Calculated properties

compound & case & functional & remark & overlayer-induced change in work function ΔW [eV] \\
\hline
bare W(110) surface & ordered monolayer of the alkyne C12H5F17 (R-C≡CH → RCC* + ½ H2, R = 1H,1H,2H,2H-perfluorodecyl), 3.54 molecules per nm², 1 per cell & BEEF-vdW on rev-vdW-DF2 geometries & this kind of calculation missed its lab check; such changes were mostly too negative & 0.69 \\
bare Co(0001) surface & ordered monolayer of the carboxylic acid C7H6O2 (R-COOH → RCOO* + ½ H2, R = phenyl), 4.76 molecules per nm², 2 per cell & BEEF-vdW on rev-vdW-DF2 geometries & this kind of calculation missed its lab check; such changes were mostly too negative & -1.62 \\